First-principles data

When the band of the bend of OH bonded to Hf and Sn (mixed with the Sn-O stretch of OH bonded to Hf and Sn; the lower in wavenumber of 2 such; one mode per cell) at the reacting site after the step Sn-O-H* + HfCl4 → Sn-O-HfCl3* + HCl (earlier: SnCl4 binds at O-H and loses Cl as HCl, then H2O replaces the grafted group's Cl with OH, releasing HCl (three times)) on α-cristobalite SiO2(101) with a single-silanol density of 4.9 nm⁻² (1.6 nm² cell) is calculated with r²SCAN+rVV10 (remark: such values missed their lab check in r2SCAN+rVV10; the product may have lower forms; less sure, as it couples to atoms that were held), the harmonic wavenumber is 445 cm-1.